Computed values

Within LDA, the (10-10) surface of NiWP2 (space group P63/mmc) (14.4 Å film) (remark: doubtful: it includes the strain energy of another functional's geometry) is found to have an E_surf of 2.23 J/m2.
Within r2SCAN, a neutral missing Si atom (VSi) (next to 4 Si) in ordered Sn0.5Ge0.125Si0.375 (space group No. 160) (periodic cell with 32 atoms) (remark: doubtful: the average over energy may be far from the value at the Fermi level itself, and can even change the other way) is found to have a density of states within about 0.4 eV of the Fermi energy of 0.204 states/eV per atom.
Within r2SCAN+D3(BJ), a Li dopant on a Sn site (LiSn) in berndtite (SnS2) (space group No. 164) (sublattice concentration 1/9) is found to have a substitution energy of 2.67 eV.
Within PBEsol, Cu3AgCd2I8 (space group No. 5) is found to have an electron effective mass m* of 0.21 mₑ.
Within PBEsol+D3(BJ), Na2LiPSe4(100) surface (space group No. 82) (3.6-Å-thick slab) is found to have an E_vac − E_CBM of 3.40 eV.
Ti2Ag(101) surface (space group No. 139) (5.6-Å-thick slab) was studied in r2SCAN, where its calculated electronic band gap equals 0.00 eV.
K3LaBr6(11-20) surface (space group No. 148) (8.2-Å-thick slab) was studied in HSE06, where its calculated smallest valence-to-conduction band gap at the same k-point equals 5.277 eV.
Ti5GaSb2 (space group No. 140) was studied in PBEsol, where its C33 equals 220.0 GPa, its C44 equals 58.19 GPa, its polycrystalline Poisson's ratio ν (Hill average) equals 0.267, its longitudinal wave speed c_L in a polycrystal equals 5.824 km s⁻¹, its transverse wave speed c_T in a polycrystalline solid equals 3.282 km s⁻¹ and its Θ_D (elastic) equals 421.4 K.
Within PBEsol, an Al dopant on a Si site (AlSi) (next to 2 Nb, 9 Si and 3 W) in Nb2WSi6 (space group No. 21) (4.17% Al doping) is found to have a density of states within about 0.4 eV of the Fermi energy of 0.325 states/eV per atom.
MnPtCuAl(110) surface (space group No. 216) (10.6-Å-thick slab) was studied in vdW-DF-cx, where its work function Φ equals 4.55 eV.
Within MACE-MPA-0 (machine-learned potential), FeCo3Ni8 (space group P-31m) is found to have a volume per atom of 11.1 Å³/atom.
The (100) surface of CaCoMnGe2 (space group I-4m2) (7.9 Å film) was studied in LDA (remark: doubtful: it includes the strain energy of another functional's geometry), where its E_surf equals 1.71 J/m2.